Simulation summary

compound, space group, case, functional, remark, result
Pt2 S6 Sn1, No. 164, -, DFT (PBE), doubtful: the gap is so narrow that the bands may be inverted, reciprocal of the direction-averaged inverse hole effective mass 1.209 m₀
W4S3Se5, Pm, +3.6% shear strain between [010] and [001], DFT (LDA), -, reciprocal of the direction-averaged inverse hole effective mass 0.775 m₀; energy relative to the unstrained structure 1.543 meV atom⁻¹; shear stress τ 0.710 GPa
Tl2Au2SnS4, Ibam, -, DFT (PBE), -, reciprocal of the direction-averaged inverse hole effective mass 1.484 m₀
Ge4 S3 Se5, No. 5, -2% biaxial strain in the (001) plane, DFT (r2SCAN), doubtful, reciprocal of the direction-averaged inverse hole effective mass 1.656 m₀